Crystal & Symmetry & Functional & Result \\
\hline
monoclinic Bi$_{2}$InNa$_{3}$ & P2$_{1}$/c & r2SCAN+rVV10 & states at the Fermi level per eV per atom of its element (In 5s) 0.00; states at the Fermi level per eV per atom of its element (In 5p) 0.00; states at the Fermi level per eV per atom of its element (Bi 6s) 0.00; states at the Fermi level per eV per atom of its element (Bi 6p) 0.007 \\
orthorhombic Bi$_{2}$GaLiK$_{2}$ & Ibam & r2SCAN+rVV10 & energy above hull 0.0 meV/atom; cohesive energy 2.43 eV/atom; density 5.07 g/cm³; formation energy with spin-orbit coupling -0.489 eV/atom \\